Computed values

## SnPbCs<sub>2</sub>GeTe<sub>4</sub> (No. 8)
DFT-r2SCAN results
mixing energy relative to Cs<sub>2</sub>PbSn<sub>2</sub>Te<sub>4</sub> and Cs<sub>2</sub>PbGe<sub>2</sub>Te<sub>4</sub> in the C2/m structure: -3.498 meV atom⁻¹